Q: What does r2SCAN give for the complex formed by a S-on-O substitution and a Lu-on-Hf substitution in monoclinic hafnium oxide (charge +3, on the O site with 3 Hf at 2.04 to 2.14 Å) (remark: such values missed their lab check)?
A: The initial-state O 1s binding-energy shift from the perfect crystal (one atom 4.0 Å from the defect's centre) is 0.75 eV, the initial-state O 1s binding-energy shift from the perfect crystal (one atom 4.3 Å from the defect's centre) is 0.70 eV and the initial-state O 1s binding-energy shift from the perfect crystal (one atom 4.8 Å from the defect's centre) is 0.87 eV.